Simulation summary

According to optB86b-vdW+U, ZnCr2O4 (Fd-3m) (-2.4% biaxial strain in the (001) plane) (remark: not the ground state; doubtful: it includes the strain energy of another functional's geometry) has an E_strained − E_unstrained of 17.21 meV per atom.

According to HSE06+D3(BJ), a free-standing 2D crystal of ClCuTe₂ (+3.6% biaxial strain in its plane) has an EA of 4.03 eV.